First-principles data

| Formula | Symmetry | Method | Incompressibility [GPa] |
|---|---|---|---|
| Y2CoOs3Si4 | #132 | DFT (r2SCAN) | 170 |
| Cu3AsS4 | #215 | DFT (r2SCAN) | 80 |
| LuPtPb | #216 | DFT (r2SCAN) | 99 |
| Sr4Al6O12Te | I-43m | DFT (r2SCAN) | 87 |
| Ac4O5S | #164 | r2SCAN+rVV10 | 105 |
| ZnHf4N3 | #194 | DFT (r2SCAN) | 198 |
| CoSb2 | P21/c | DFT (r2SCAN) | 101 |
| KSc5As4Te2 | P-3m1 | DFT (r2SCAN) | 63 |